YInB2N4 (Cm); DFT-PBE; softest optical mode frequency at q = 0 (negative if unstable) 68.98 cm⁻¹
alpha-SnO (P4/nmm); PBE+D3; softest optical mode frequency at q = 0 (negative if unstable) 103.0 cm⁻¹
WMoSe4 (tungsten molybdenum selenide) (P-6m2), +2% biaxial strain in the (0001) plane, other dimensions held; PBE+D3(BJ); softest optical mode frequency at q = 0 (negative if unstable) 25.60 cm⁻¹
CdZnS2 (cadmium zinc sulfide) (P-4m2); MACE-MPA-0 (machine-learned potential); softest optical mode frequency at q = 0 (negative if unstable) 67.86 cm⁻¹
ZrS2, sheet; DFT-PBEsol; softest optical mode frequency at q = 0 (negative if unstable) 88.87 cm⁻¹
Sc3AlN4 (scandium aluminum nitride) (P4/mmm), +1.2% uniaxial strain along [110]; PET-OMAD-S+D3(BJ) (machine-learned potential); softest optical mode frequency at q = 0 (negative if unstable) 77.46 cm⁻¹
Pb3HfTi2O9 (Cmmm); SevenNet-l3i5+D3(BJ) (machine-learned potential); softest optical mode frequency at q = 0 (negative if unstable) -178.2 cm⁻¹
Al2AsSb (R3m); PET-MAD-S 1.6 (machine-learned potential); softest optical mode frequency at q = 0 (negative if unstable) 46.81 cm⁻¹